Simulation summary

- ordered Hf1.5Zr0.5MoGe2 (Amm2, no. 38): r2SCAN volume per atom 17.4 Å³ per atom
- Al3Pt2 (P-3m1, no. 164): r2SCAN density of states within about 0.4 eV of the Fermi energy 0.177 states/eV per atom